DFT results

According to AFQMC on cohesion (against r2SCAN), tetragonal Al₂GeS (I-42d) has an auxiliary-field quantum Monte Carlo correction to the cohesive energy of 0.07 eV/atom.